Computed values

Crystal; System; Functional; Remark; E_act (adsorbed reactants → TS) [eV]; Barrier height relative to the separated reactants [eV]
GaN(101̄0) with all outermost Ga and N atoms singly capped by F and H respectively; etch step *GaF + *NH + HF(g) + HF(g) → *GaF-F + *NH-H + HF(g) (HF splitting its H-F bond over GaF and NH, with a second HF as the proton's relay), 0.99 nm² surface cell; rev-vdW-DF2//r2SCAN+rVV10; "not checked against measurements; a higher saddle may lie on the way; a lower path may exist; the saddle covers only a later part of the step"; 2.16; 1.15